Computed values

LaGeBO5 in P31, mobile holes (h⁺) | r²SCAN + spin-orbit coupling | highest power factor over relaxation time (300 K) 16 ×10¹⁰ W/(m K² s) | highest power factor over relaxation time (600 K) 21 ×10¹⁰ W/(m K² s) | highest power factor over relaxation time (900 K) 22 ×10¹⁰ W/(m K² s)
lanthanum magnesium niobium nitride LaMg2NbN4 in Pmn21, mobile holes (h⁺) | r²SCAN + spin-orbit coupling | highest power factor over relaxation time (300 K) 12 ×10¹⁰ W/(m K² s) | highest power factor over relaxation time (600 K) 27 ×10¹⁰ W/(m K² s) | highest power factor over relaxation time (900 K) 35 ×10¹⁰ W/(m K² s)